formula	space group	method	result
hexagonal MgSc2B6	P6/mmm	PBEsol	intrinsic resistivity at 300 K 14.5 μΩ cm
rhombohedral Ba2SrIn3Sn3H3	R3	PBE0+SOC	Hill shear modulus 27.73 GPa; aggregate Young's modulus Y (VRH) 66.85 GPa; Γ-point frequency of the computational cell's topmost phonon branch 1110 cm⁻¹; mixing energy relative to BaInSnH and SrInSnH in the P3m1 structure 0.094 meV/atom; Poisson's ratio (Voigt–Reuss–Hill average) 0.205; polycrystalline longitudinal elastic wave velocity vl 3.631 km s⁻¹